Simulation summary

crystal, system, theory, remark, min. Hf-O bond distance [Å], longest Hf-O bond distance [Å], distance from surface Hf to the bonded O atom of the adsorbate [Å]
bare m-HfO2(001) surface, "surface Hf atom (bonded to 4 O, and to O of the adsorbate; 0.8 Å below the adsorbate-free surface's top heavy atom) beside intact adsorbed CO, 0.95 nm⁻² coverage", r2SCAN+rVV10, "the surface is metastable, as it has a lower form; a bond of the surface opens", 1.91, 2.18, 2.10